Calculated properties

interstitial Al at the (11-21) twin boundary in WC-type TaN, most stable site, one solute atom per 0.66 nm² / DFT (r2SCAN) / d_min(Al-N) at the Al solute: 1.80 Å / q_Bader of the Al solute: 1.75 e / magnetic moment of the Al solute (Hirshfeld): 0.00 μB / Voronoi cell volume of the Al solute: 12.2 Å³